Iron diffusion by exchange with a vacancy in AlNi in Pm3̄m (on Ni's site, paired with a vacancy of Ni) was studied in RPBE on r²SCAN geometries (remark: not checked against measurements), where its solute-vacancy binding energy (positive if they attract) equals 0.03 eV.